Calculated properties

Formula & Symmetry & Case & Functional & Remark & Result \\
\hline
anatase TiO$_{2}$ & I4$_{1}$/amd & nitrogen incorporated on the oxygen sublattice, spin magnetic moments of 2 and 1 μB in charge states +3 and +2, respectively, metastable in charge state +2 & r2SCAN meta-GGA & one charge is never the lowest (negative U); this method missed its lab check & transition level above valence band (+3/+2) 1.37 eV; transition level below conduction band (+3/+2) 1.15 eV \\
orthorhombic YF3 & Pnma & H on F's site, on the 8d site with 3 Y + 8 F neighbours at a mean 2.55 Å & G0W0 from r2SCAN + r2SCAN relaxation energies & an unsure finite-size correction; the carriers may be the host's own; a charge may not be stable; the host's gap may be too narrow; not converged with the cell's size; not checked against measurements & transition level above valence band (-2/-3) 11.15 eV; transition level above valence band (-3/-4) 11.23 eV \\
diamond (C) & - & carbon self-interstitial adjacent to substitutional silicon, ground-state configuration in each charge state & HSE06 hybrid DFT & - & transition level above valence band (0/-2) 3.84 eV; pressure coefficient of the transition level's height above the valence band (0/-2) 0 meV/GPa; pressure coefficient of the transition level's depth below the conduction band (0/-2) 5 meV/GPa \\
4H-SiC & - & carbon self-interstitial adjacent to a carbon self-interstitial, ground-state configuration in each charge state & DD-r2SCAN & not checked against measurements & transition level above valence band (+1/0) 0.88 eV; pressure coefficient of the transition level's height above the valence band (+1/0) 8 meV/GPa; pressure coefficient of the transition level's depth below the conduction band (+1/0) -5 meV/GPa \\
ferroelectric orthorhombic HfO$_{2}$ & - & cobalt incorporated on the hafnium sublattice & r2SCAN with HSE06 band edges & less sure for a partly filled d or f shell; the host's gap may be too narrow; this method missed its lab check & transition level above valence band (+2/+1) 0.75 eV; transition level below conduction band (+2/+1) 5.33 eV; transition level above valence band (+1/0) 1.05 eV; transition level below conduction band (+1/0) 5.03 eV; transition level above valence band (0/-1) 1.40 eV; transition level below conduction band (0/-1) 4.68 eV \\
monoclinic ordered Sc$_{0.125}$Al$_{0.875}$N & Cm & platinum incorporated on the aluminum sublattice, ordered alloy, Wyckoff position 2a, coordinated by 4 N at an average distance of 1.91 Å & r2SCAN with HSE06 band edges & spin-orbit coupling matters here, and is left out; less sure for a partly filled d or f shell; the host's gap may be too narrow & transition level above valence band (-1/-2) 3.39 eV; transition level below conduction band (-1/-2) 1.96 eV \\
alpha-Al$_{2}$O$_{3}$ & R$\bar{3}$c & tellurium incorporated on the oxygen sublattice, spin magnetic moments of 1 and 0 μB in charge states +3 and +2, respectively, metastable in charge state +2 & HISS & one charge is never the lowest (negative U); this method missed its lab check & transition level above valence band (+3/+2) 4.20 eV; transition level below conduction band (+3/+2) 5.25 eV \\
stibnite (Sb$_{2}$S$_{3}$) & - & nitrogen at an interstitial site & r2SCAN+rVV10 with HSE06 band edges & a lower state may be missing; a charge may not be stable & transition level above valence band (+4/+3) 0.42 eV; transition level below conduction band (+4/+3) 1.40 eV \\
ZrSiO4 & I41/amd & vacancy of Si, net spin 2 μB at charge 0 and 1 μB at charge -1 & DD-r2SCAN & the same atoms are lower as another defect & transition level above valence band (0/-1) 2.93 eV; transition level below conduction band (0/-1) 4.75 eV \\
YAG (Y$_{3}$Al$_{5}$O$_{12}$) & Ia$\bar{3}$d & potassium incorporated on the yttrium sublattice & HSE06 hybrid DFT & the host's gap may be too narrow & transition level above valence band (+1/0) 0.57 eV; transition level below conduction band (+1/0) 5.71 eV; transition level above valence band (0/-1) 1.10 eV; transition level below conduction band (0/-1) 5.18 eV; transition level above valence band (-1/-2) 1.41 eV; transition level below conduction band (-1/-2) 4.87 eV \\
baddeleyite (ZrO$_{2}$) & - & carbon at an interstitial site, spin magnetic moments of 1 and 0 μB in charge states -1 and -2, respectively, metastable in charge state -1 & r2SCAN meta-GGA & one charge is never the lowest (negative U); this method missed its lab check & transition level above valence band (-1/-2) 2.50 eV; transition level below conduction band (-1/-2) 1.65 eV \\
cubic La$_{2}$O$_{3}$ & - & niobium incorporated on the lanthanum sublattice, at the 24d position, 6 × O at ⟨d⟩ = 2.45 Å & DD-RSH-CAM & less sure for a partly filled d or f shell; r2SCAN misplaces the host's 4f levels; a charge may not be stable; the host's gap may be too wide & transition level above valence band (+2/+1) 4.81 eV; transition level below conduction band (+2/+1) 1.41 eV; transition level above valence band (+1/0) 4.94 eV; transition level below conduction band (+1/0) 1.28 eV \\
zircon-type HfSiO$_{4}$ & - & nickel incorporated on the silicon sublattice & r2SCAN with HSE06 band edges & less sure for a partly filled d or f shell; the host's gap may be too narrow; this method missed its lab check & transition level above valence band (+1/0) 1.05 eV; transition level below conduction band (+1/0) 6.19 eV; transition level above valence band (0/-1) 1.83 eV; transition level below conduction band (0/-1) 5.41 eV; transition level above valence band (-1/-2) 3.84 eV; transition level below conduction band (-1/-2) 3.40 eV \\
CdTe & - & tantalum incorporated on the cadmium sublattice & r2SCAN+rVV10 with HSE06 band edges & spin-orbit coupling matters here, and is left out; less sure for a partly filled d or f shell & transition level above valence band (+2/+1) 0.46 eV; transition level below conduction band (+2/+1) 1.11 eV \\
nearest-neighbor O_Te–O_Te pair on opposite sides of a free-standing 2H-MoTe$_{2}$ monolayer & - & - & r2SCAN+rVV10+SOC & such values missed their lab check & transition level above valence band (0/-1) 1.13 eV; transition level below conduction band (0/-1) -0.09 eV; transition level relative to the vacuum level (0/-1) -3.81 eV \\
cubic ordered Ga$_{0.75}$Al$_{0.25}$P & P$\bar{4}$3m & silicon incorporated on the aluminum sublattice, ordered alloy & DD-RSH-CAM + a hydrogenic model with r2SCAN's band mass & this method missed its lab check & transition level above valence band (+1/0) 2.33 eV; transition level below conduction band (+1/0) 0.04 eV \\
HfZrO4 & P-1 & interstitial Ta, an ordered alloy & r2SCAN with HSE06 band edges & a lower state may be missing; spin-orbit coupling matters here, and is left out; less sure for a partly filled d or f shell; the host's gap may be too narrow & transition level above valence band (+1/0) 4.41 eV; transition level below conduction band (+1/0) 0.97 eV \\
AlN & - & yttrium incorporated on the aluminum sublattice adjacent to titanium incorporated on the aluminum sublattice, ground-state configuration in each charge state & HSE06 hybrid DFT & not checked against measurements & transition level above valence band (+1/0) 3.54 eV; pressure coefficient of the transition level's height above the valence band (+1/0) 11 meV/GPa; pressure coefficient of the transition level's depth below the conduction band (+1/0) 33 meV/GPa \\
rock-salt PbSe & Fm-3m & interstitial Ta & HSE06 hybrid DFT & a lower state may be missing; spin-orbit coupling matters here, and is left out; less sure for a partly filled d or f shell; an unsure finite-size correction; this method missed its lab check & transition level above valence band (+5/+4) 0.54 eV; transition level below conduction band (+5/+4) 0.18 eV \\
ZnO & - & antimony incorporated on the zinc sublattice, total magnetization (μB): 1 for q = +2, 0 for q = +1 & DD-r2SCAN & one charge is never the lowest (negative U) & transition level above valence band (+2/+1) 1.85 eV; transition level below conduction band (+2/+1) 1.50 eV \\
quartz (SiO$_{2}$) & P3$_{2}$21 & silicon vacancy defect adjacent to phosphorus incorporated on the silicon sublattice, ground-state configuration in each charge state & HSE06 hybrid DFT & depends on the cell's size; not checked against measurements & transition level above valence band (+1/0) 2.58 eV; pressure coefficient of the transition level's height above the valence band (+1/0) 92 meV/GPa; pressure coefficient of the transition level's depth below the conduction band (+1/0) 13 meV/GPa \\
cubic ordered Mg$_{0.125}$Zn$_{0.875}$Se & F$\bar{4}$3m & arsenic incorporated on the zinc sublattice, ordered alloy, Wyckoff position 4b, coordinated by 4 Se at an average distance of 2.47 Å & HSE06 hybrid DFT & the host's gap may be too narrow & transition level above valence band (+1/0) 1.78 eV; transition level below conduction band (+1/0) 0.71 eV; transition level above valence band (0/-1) 2.19 eV; transition level below conduction band (0/-1) 0.31 eV \\
c-In$_{2}$O$_{3}$ & - & magnesium incorporated on the indium sublattice adjacent to hafnium incorporated on the indium sublattice, ground-state configuration in each charge state & DD-r2SCAN & not checked against measurements & transition level above valence band (+1/0) 0.90 eV; pressure coefficient of the transition level's height above the valence band (+1/0) -10 meV/GPa; pressure coefficient of the transition level's depth below the conduction band (+1/0) 46 meV/GPa \\
Si2N2O & Cmc21 & P on Si's site next to P on Si's site, in its lowest form at each charge & HSE06 hybrid DFT & not checked against measurements & transition level above valence band (0/-2) 5.46 eV; pressure coefficient of the transition level's height above the valence band (0/-2) 40 meV/GPa; pressure coefficient of the transition level's depth below the conduction band (0/-2) 18 meV/GPa \\